Calculated properties

Within HSE06 on r2SCAN geometries, an O atom (bonded to 2 In and 1 Ga; 1.49 Å from the defect) at interstitial H (charge -1; as a hydroxyl; nearest metals In at 2.5 Å, In at 2.7 Å, Ga at 2.8 Å, In at 2.8 Å and In at 2.9 Å) in amorphous In-Ga-Zn oxide (In:Ga:Zn = 2:2:1) (remark: such values missed their lab check; a learned potential made the glass; metals trap two of the electrons, and in HSE06 such forms are almost never as stable as charge +1) is found to have a ¹⁷O C_Q of 3.40 MHz.